Calculated properties

a-InGaZnO4 model prepared by cooling at 3 K/ps, interstitial H (charge 0; as H on metal; nearest metals Zn at 1.7 Å, Ga at 2.1 Å, Ga at 2.6 Å, In at 2.9 Å and In at 3.3 Å) / HSE06 on r2SCAN geometries (remark: not checked against measurements; a learned potential made the glass; the structure isn't a minimum in HSE06; this form is never the stable one in HSE06) / second-moment width √M_2 of the full In, Ga and H ESR hyperfine envelope 17.5 mT / square root of the second central moment of the full EPR spectrum due to In, Ga and H hyperfine interactions without the nucleus contributing most 6.9 mT / spin PR (fraction of the ~170-atom supercell) 0.037